DFT results

- Cd₅Hg₃S₇Se [P3m1]: GGA-PBEsol lowest q = 0 optical phonon frequency ν_opt (minus sign if imaginary) 17.74 cm-1
- RbKTiCl6 [I-4]: GGA-PBEsol elastic stiffness constant C33 19.90 GPa, elastic stiffness constant C44 8.95 GPa, ν (Hill average) 0.281, isotropic aggregate VP 2.944 km s⁻¹, transverse sound velocity vt of the polycrystalline aggregate 1.625 km s⁻¹, Debye temperature from elastic constants 181.2 K
- CdCu₂SnTe₄ [Aem2]: r²SCAN ΔHf -0.22 eV/atom
- CuGaO₃Zn [P3m1]: rev-vdW-DF2 D(E) averaged from about 0.2 eV below to about 0.2 eV above EF 0.851 states/eV per atom
- CIn₂N₂O₂ [P6₃/mmc]: GAM atomic volume 13.2 Å³ per atom
- SnSi6C2Ge5 [R3m], at 4.5 GPa: GGA-PBEsol atomic volume 18.0 Å³ per atom
- TiTaCo [Fmmm], +4.5% biaxial strain in the (010) plane: PET-MAD-S 1.6 (machine-learned potential) atomic volume 15.5 Å³ per atom
- Sc₂SeTe₂ [R3m]: LDA (remark: doubtful: it includes the strain energy of another functional's geometry) ΔHf -1.38 eV/atom